Calculated properties

YCuPbS3 (yttrium copper lead sulfide) [Pnma], Bi-for-Pb substitution (BiPb), 1-in-8 replacement by r2SCAN+rVV10 -> total spin magnetic moment of the cell 1 μ_B, largest atomic spin magnetic moment 0.288 μ_B
Mg2NiAg [P4/mmm] by HISS -> D(E) averaged from about 0.4 eV below to about 0.4 eV above EF 0.303 states/eV per atom
ScTaGa intermetallic [P4/nmm] by PET-OMat-S (machine-learned potential) (remark: without LO-TO splitting) -> highest optical phonon frequency at Γ 220 cm⁻¹
Ti2TaZn6 [P6/mmm], neutral Ta-on-Zn antisite, 27-atom cell by DFT-r2SCAN -> mean outward relaxation of the nearest neighbours around the defect 0.133 Å, greatest distance moved by any host atom 0.142 Å
TiCrC (titanium chromium carbide) [P-62m], B-for-C substitution (BC) (9-fold site), 1-in-9 replacement by DFT-r2SCAN -> a 5.915 Å, c-axis length 3.049 Å, doped-site bond distance d_avg, averaged over the 9 nearest neighbours 2.344 Å, volumetric strain based on volume per atom 1.004 %
GaAl5N6 (gallium aluminum nitride) [Amm2], neutral missing Ga atom (VGa), 48-atom simulation cell by SCAN+rVV10 -> calculated maximum gap around the Fermi energy 3.625 eV, calculated ε(lowest unoccupied) − ε(highest occupied) 0.000 eV
FeCo4Si3 (iron cobalt silicide) [Cmmm] by DFT-PBEsol (remark: doubtful: the cell and its end members may not have kept one structure) -> mixing enthalpy with respect to Cmmm Fe5Si3 and Cmmm Co5Si3 20.09 meV per atom
BaSrCd2Cr4O16 [P-4m2] by PET-MAD-S 1.6 (machine-learned potential) -> V/N 15 Å3/atom
TiVO3 (titanium vanadium oxide) [R-3] by DFT-PBEsol -> largest atomic spin magnetic moment 1.504 μ_B
MoNi3Ga2 intermetallic [P4/mmm] by DFT-r2SCAN -> V/N 12 Å3/atom
Ni(0001) [R-3m], thickness t = 12.0 Å by EAM (force field) -> surface energy per unit area 1.4 J/m2; vs expt.: Ni (Fm-3m): mean surface energy = 2.28 J/m² (crystal-vapor)
KTlTe2 [I4/mcm] by DFT-r2SCAN -> V/N 36 Å3/atom
PdNi4 intermetallic [C2/m], (100) face, thickness t = 3.6 Å by PBEsol+SOC -> surface energy per unit area 2.3 J/m2
LuCuSi (lutetium copper silicide) [P63/mmc], (11-20) face, thickness t = 8.1 Å by DFT-PBEsol -> E_vac − EF 4.0 eV
Co2LaSiP [I4mm], B-for-P substitution (BP), 1-in-5 replacement by PBEsol+DMFT -> maximum dynamically screened moment of a d shell in the paramagnetic state 0.243 μ_B, largest equal-time local magnetic moment of any d shell 1.399 μ_B
Zr2Si (zirconium silicide) [I4/mcm], Cr-for-Zr substitution (CrZr), with 25% chromium by DFT-HSE06 -> D(E) averaged from about 0.4 eV below to about 0.4 eV above EF 0.378 states/eV per atom, spin polarization around the Fermi energy 22.70 %, total spin magnetic moment of the cell 1.965 μ_B, largest atomic spin magnetic moment 3.696 μ_B